First-principles data

- amorphous HfO2 film on amorphous InGa3Zn2O8, C on O's site with added H (charge +7; 2.9 Å into the amorphous InGa3Zn2O8 from the interface; nearest its centre are O at 0.9 Å, C at 1.5 Å and H at 1.5 Å) in a stack: PBEsol on HSE06 geometries (remark: atoms' shifts narrowly missed their lab check; one small model of the interface; includes a wider rearrangement of the stack; an unsure alignment; atoms move off their sites) In 3d ΔBE due to the defect (initial state, single atom, r = 2.9 Å from the defect centre) 0.71 eV, O 1s ΔBE due to the defect (initial state, single atom, r = 2.9 Å from the defect centre) 0.39 eV, O 1s ΔBE due to the defect (initial state, single atom, r = 3.1 Å from the defect centre) 0.87 eV, O 1s ΔBE due to the defect (initial state, single atom, r = 3.5 Å from the defect centre) 0.36 eV, O 1s ΔBE due to the defect (initial state, single atom, r = 3.6 Å from the defect centre) 0.58 eV, Zn 2p ΔBE due to the defect (initial state, single atom, r = 4.0 Å from the defect centre) 1.15 eV
- hydroxyl-covered (0001) plane of α-phase Al2O3 with 15.3 × 10¹⁴ bridging OH groups per cm², ordered monolayer of the aminosilane C15H33NSi (O-H* + R-SiMe2(NMe2) → O-SiMe2R* + HNMe2, R = undec-10-enyl), 3.41 molecules per nm², 2 per cell: rev-vdW-DF2 (remark: this kind of calculation missed its lab check; such tilts were far too large) average inclination of the tails to the substrate normal 46.5 °
- stibnite Sb2S3, boron interstitial defect (B_i), with the pure elements as reservoirs: r2SCAN+rVV10 with HSE06 band edges (remark: a lower state may be missing; not checked against measurements) formation energy with the Fermi level at midgap 0.33 eV, most stable charge state with the Fermi level at midgap 1 e
- α-cristobalite SiO2(101) surface with 4.9 single silanol groups/nm², reaction O-Si(OMe)3* + H2O → O-Si(OH)(OMe)2* + MeOH (co-reactant's ligand exchange; following O-H* + Si(OMe)4 → O-Si(OMe)3* + MeOH; the grafted Si is bonded to one O of the surface), 1.63 nm² cell: r2SCAN+rVV10 (remark: this method missed its lab check on barriers; a higher saddle may lie on the way) energy barrier relative to the adsorbed reactants 1.14 eV, E(TS) − E(separated reactants) 0.38 eV, E(TS) − E(adsorbed products) 0.90 eV
- N at the Σ9 (114)[1-10] symmetric tilt grain boundary in fcc Cu, 0.92 solute atoms per nm²: RPBE (remark: the same calculation in r2SCAN missed its lab check; a lower structure may exist) E_seg at the most stable site (reference: most stable site in bulk Cu, negative = bound) -0.42 eV
- a-In-Zn-O (cation ratio In:Zn = 1:3), O atom (of those within 4 Å) whose 1s level changes most at an O vacancy holding two H (charge 0): LAK ΔSCF on r2SCAN geometries (remark: not checked against measurements; a learned potential made the glass; some sites include a lasting rearrangement of the glass) O 1s BE shift vs. the defect-free film's O mean (average of 7 sites) -0.35 eV, O 1s BE shift vs. the defect-free film's O mean (lowest of 7 sites) -1.00 eV, shift in O 1s core-electron binding energy (ΔCEBE) from the O average of the film without defects, maximum of 7 sites 0.07 eV, 1σ spread of the O 1s core-level binding-energy shift over 7 sites 0.36 eV
- amorphous InGaZnO_x (In/Ga/Zn molar ratio 1/2/1), O atom (bonded to 1 Ga and 3 Zn; 3.15 Å from the defect) at an O vacancy (charge +2; the missing O was bonded to 2 Ga and 1 Zn; nearest metals Ga at 1.9 Å, Zn at 2.3 Å, Ga at 2.6 Å, Zn at 3.2 Å and Zn at 3.2 Å): r²SCAN (remark: not checked against measurements; a learned potential made the glass; without the cell's charged background, about 0.2 eV higher per unit of positive charge; with the core hole its sign may differ) initial-state oxygen 1s core-electron binding energy minus its mean value in the film without defects 0.35 eV, defect-induced initial-state shift in the O 1s binding energy of the same atom 0.15 eV
- wurtzite GaN (space group P63mc), manganese-arsenic pair (MnGa–AsN), charge +1, spin 3/2, about Cs symmetry, nucleus: As with 1 Mn at 2.28 Å and 3 Ga at 2.30 to 2.31 Å, part of the defect, 2.28 Å from the atom with the most spin: PBEsol on HSE06 geometries eQV_zz/h at the ⁷⁵As nucleus 107 MHz, integrated spin magnetization in the atom's Voronoi volume -0.072 electrons
- Si-terminated bare CoSi2(111) surface (outermost trilayer Si-Co-Si), Cl atom (bonded to Mo) of intact adsorbed MoCl5, coverage 0.91 per nm²: r2SCAN on r2SCAN+rVV10 geometries (remark: at best metastable, as a reacted form is lower; a charge-transfer final state, so the main line may lie higher) Bader charge of Cl with the core hole (hole charge included) 0.01 e, Cl atomic spin moment (core-hole state) 0.03 μ_B, gain in QTAIM electron population of the adsorbate due to the core hole (exaggerates the charge transfer) 0.84
- clean Ge(111) 2×2 surface with Ge adatoms, reaction AsH2C(CH3)3(g) → AsHC(CH3)3* + H* (dissociative adsorption; AsHC(CH3)3 goes to the Ge rest atom and H to the Ge adatom) at an adatom and the nearest rest atom (bare Ge and bare Ge), 1.66 nm² cell: r2SCAN+rVV10 zero-point vibrational contribution to the activation energy out of the adsorbed precursor state -0.09 eV, ZPE(TS) − ZPE(separated reactants) -0.07 eV, ZPE correction to the adsorption energy of the unreacted adsorbed state 0.02 eV, zero-point vibrational energy (ZPVE) correction to the reaction energy of the product relative to the separated reactants -0.01 eV
- β-Ga2O3, beryllium-on-gallium substitution (BeGa), on the Ga site with 4 O neighbours at a mean 1.84 Å, net spin 2 μB at charge +1 and 1 μB at charge 0: HISS (remark: the same atoms are lower as another defect; such values missed their lab check) Eem for electron capture at q = +1 (vertical, if radiative) 2.66 eV
- gaseous Ti(OMe)3(OSiMe3), name: trimethoxo(trimethylsiloxo)titanium: ωB97M-V//ωB97X-D3(BJ) O(2p) character of the hole left by vertical ionisation 48 %, C(2p) character of the hole left by vertical ionisation 37 %, H(1s) character of the hole left by vertical ionisation 5 %, root-mean-square radius of the orbital emptied on vertical ionisation 2.4 Å
- an O vacancy near the interface of orthorhombic HfO2(100) on amorphous SiO2, 5.0 Å into the amorphous SiO2 from interface 1, total charge 0, reaction: Si-Si + a free H atom → Si• + H-Si, or a bridge of H: HSE06 (remark: one path at one site in one model; an end point may not be fully relaxed; may include a change elsewhere in the stack; the path dips below its end; not checked against measurements) reaction energy, ΔE -1.27 eV
- aqueous cleavage of the Ge-Si bond of Ge(OH)2-Si on an edge of a ten-atom cage cut from silicon and capped with H, as on a (100) face, with Si elsewhere (a cluster model of SiGe) by F⁻, 3 further explicit waters, etchant at 1 mol/L, associative path: PBE0-D3(BJ)/SMD//B3LYP-D4 (remark: this method missed its lab check; no saddle was found, so a constrained structure stands in for it) Gibbs free energy change ΔG on going from the separated reactants to the second TS (Ge–Si scission) at 25 °C 102.1 kJ mol⁻¹
- transition state in the aqueous oxidation of the Si-H bond of Si(OSiH3)3-H (a cluster model of silicon's native oxide) by Cl2, 3 further explicit waters, etchant at 1 mol/L, one-step oxidation; at this point: Si-O forms, H-Cl forms, Si-H breaks, Cl-Cl breaks and H transfer: B3LYP-D4/C-PCM Si(central)–H(leaving) bond length 1.474 Å, absolute value of the imaginary frequency 46 cm^-1, forming Si–O bond distance 2.054 Å, ∠(incoming group···central atom–leaving group) 80 °
- single adatom of Co at a step of type A (square microfacet) on Pd(111): PBEsol (remark: the same calculation in r2SCAN+rVV10 missed its lab check on metal adatoms; the adatom is metastable, as it's lower once it enters or rearranges the surface) ΔE_ads at the bottom of the step, from the free atom (negative for exothermic adsorption) -5.096 eV
- Si2Cl6 adsorbed on Si-terminated Mo3Si(110) precovered with 5.9 Br per nm², 1.35 nm² cell: rev-vdW-DF2 (remark: this method missed its lab check on clean surfaces) adsorption energy E_ads (negative = bound) -0.40 eV
- wurtzite ZnO (space group P63mc), vanadium-on-zinc substitution, charge +1, 2 unpaired electrons, no free-carrier scattering, 1e20 defects/cm³: r2SCAN + T-matrix and Boltzmann transport (remark: this method missed its lab check on dopants that give free carriers; leaves out scattering by the defect's spin or reorientation; the longest shear waves are probably too slow) mode-averaged phonon scattering rate at 0.5 THz due solely to defect-induced mass disorder 0.00060 ns⁻¹, mode-averaged phonon scattering rate at 1 THz due solely to defect-induced mass disorder 0.0089 ns⁻¹
- the reaction SiHCl3* → SiCl3* + H* on Ni/Si-terminated NiSi(111) precovered with 1.7 CH2CHCH2 per nm², 1.16 nm² cell: harmonic transition-state theory on r2SCAN+rVV10//rev-vdW-DF2 (remark: the same calculation in rev-vdW-DF2 missed its lab check on clean surfaces' barriers; any barrier to entering the layer is left out; may be too fast, as any rise to the separated fragments isn't counted) log10 of the reactive sticking probability at 300 °C, assuming no blocking by the layer -1.3
- gas-phase abstraction Cu(hfac)(vtms) + OH → Cu(Si(CH2)(CH3)2(CHCH2))(hfac) + H2O, hfac: hexafluoroacetylacetonate, vtms: vinyltrimethylsilane, SiC5H12: PBE0-D3(BJ)//ωB97X-D3(BJ) (remark: the same calculation in ωB97M-V missed its lab check on activation energies) enthalpy of activation at 298 K (doublet pathway, from separated reactants) -39.0 kJ mol⁻¹
- amorphous In-Ga-Zn oxide (In:Ga:Zn = 2:1:1), O atom (bonded to 3 In and 1 Zn at 2.05 to 2.19 Å), defect-free, quenched sample 8: HSE06 on r2SCAN geometries (remark: such values missed their lab check; a learned potential made the glass) ¹⁷O quadrupolar coupling constant C_Q 3.09 MHz
- Si (space group P63/mmc), Si-site V substitution at the I3 (T2) fault lying in the (0001) plane, charge +1: r²SCAN (remark: not checked against measurements; the charge may not stay on the guest; the cell has no gap, so the charge may not stay on the guest) segregation energy at the site closest to the fault plane (negative = bound) 0.039 eV, minimum segregation energy among sites near the fault, negative if attractive 0.010 eV
- MgF2(110), reaction Mg* + 2 F* + 2 iPrOH(g) → Mg vacancy + Mg(OiPr)2(g) + 2 HF(g) at a top Mg atom (originally bonded to 5 F), 1.58 nm² cell: rev-vdW-DF2//r2SCAN+rVV10 (remark: r2SCAN+rVV10 missed its lab check on which materials etch) overall ΔE per removed atom 6.75 eV
- rock salt MgO, titanium-boron pair (TiMg–BMg), charge 0, spin 3/2, about C1 symmetry, nucleus: O with 1 B at 1.51 Å, 4 Mg at 2.03 to 2.43 Å and 1 Ti at 2.26 Å, 2.26 Å from the atom with the most spin: HSE06 (remark: a state with opposed spins is lower; the ground state is unsure) isotropic part of the ¹⁷O hyperfine tensor -21.7 MHz, A_dip(¹⁷O) (A∥ = A_iso + 2A_dip) -2.23 MHz, ¹⁷O NQCC -4.18 MHz, asymmetry parameter η 0.08, integrated spin magnetization in the atom's Voronoi volume 0.094 electrons, l = 0 projected spin population in the atom's PAW sphere 0.006 electrons
- gaseous C2H5, name: ethyl radical: binary-encounter-Bethe (BEB) theory on G0W0 levels//ωB97X-D3(BJ) (remark: not checked against measurements) Maxwellian-averaged ionization rate coefficient at an electron temperature of 2 eV 1.8e-16 m³/s, Maxwellian-averaged ionization rate coefficient at an electron temperature of 3 eV 1.3e-15 m³/s, Maxwellian-averaged ionization rate coefficient at an electron temperature of 5 eV 7.9e-15 m³/s, Maxwellian-averaged ionization rate coefficient at an electron temperature of 10 eV 4.2e-14 m³/s
- GeO2 on (001) germanium, O atom (bonded to 2 Ge at 1.74 to 1.80 Å with an angle of 167°; 1.8 Å from the defect's centre; 0.5 Å into the Ge from the interface) at a Ge dangling bond (backed by two Ge and one O) (charge -1; 0.3 Å into the Ge from the interface) in a stack: HSE06 ΔSCF (remark: atoms' shifts narrowly missed their lab check; one small model of the interface; includes this model's interface dipole) ΔBE(O 1s) vs. the interior mean of defect-free amorphous GeO2 -2.19 eV
- bare Mo(110) surface, C atom (bonded to H, 2 C and Ru; one of 4 alike) of intact adsorbed tricarbonyl(1,3-cyclohexadiene)ruthenium, coverage 0.89 per nm²: PBEsol ΔSCF on r2SCAN+rVV10 geometries (remark: not checked against measurements; a charge-transfer final state, so the main line may lie higher) core-level C 1s binding-energy shift (relative to C bonded to H, 2 C and Ru in gaseous Ru(chd)(CO)3, a mean over 4 such atoms, after adding the adsorbate-free surface's work function) -1.72 eV
- BAs (space group F-43m), in tension along [210], other stresses relaxed: r²SCAN transverse strain perpendicular to the loading direction and to [001] at 15% tensile strain -0.4 %, transverse strain perpendicular to the loading direction and to [001] at 17.5% tensile strain -0.3 %, transverse strain perpendicular to the loading direction and to [001] at 20% tensile strain -0.2 %, transverse strain perpendicular to the loading direction and to [001] at 22.5% tensile strain -0.1 %, transverse strain perpendicular to the loading direction and to [001] at 25% tensile strain 0.0 %, transverse strain perpendicular to the loading direction and to [001] at 27.5% tensile strain 0.1 %
- β-phase Si3N4(10-10) with 4.5 nm⁻² NH2 and 4.5 nm⁻² NH, with 4.5 nm⁻² NH2 exchanged for Br, 1.32 nm² cell: r2SCAN+rVV10 ΔE_vac vs. the unmodified surface (referenced to the potential deep in the slab) 1.68 eV
- protonolysis reaction ScBr2I(g) + HI(g) → ScBrI2(g) + HBr(g): collision-limit rate theory on PBE0-D3(BJ)//ωB97X-D3(BJ) (remark: the same calculation in ωB97M-V missed its lab check on rates; no saddle was found, and the real rate may be far lower) upper bound on log10 k_HPL at 100 °C (k in cm³/molecule/s) -11.1, upper bound on log10 k_HPL at 200 °C (k in cm³/molecule/s) -10.8, upper bound on log10 k_HPL at 300 °C (k in cm³/molecule/s) -10.5, upper bound on log10 k_HPL at 400 °C (k in cm³/molecule/s) -10.4
- 0.25 ML O(hcp)/Ru(0001)-(2×2), Br atom (bonded to Si) of intact adsorbed SiBr4, coverage 0.99 per nm²: PBEsol ΔSCF on r2SCAN+rVV10 geometries (remark: its lab check passed, but had no case like this; at best metastable, as a reacted form is lower) Br 3d5/2 core-level binding energy (CLBE, Fermi-level reference, aligned to one measured peak) 69.34 eV
- substitutional As on the Al site near the interface of Al2O3 on cation-terminated In0.5Ga0.5As(001), 5.8 Å into the amorphous Al2O3 from interface 1, the upper cation-terminated (001) face of In0.5Ga0.5As against Al2O3, at a site bonded to 5 O: HSE06 (remark: one site in one model) net spin polarization N↑ − N↓ in charge state +2 0.00 μ_B, As–O bond length, the shortest bond of the As atom, in charge state +2 1.651 Å, intrinsic atomic orbital (IAO) partial charge of As in charge state +2 2.04 e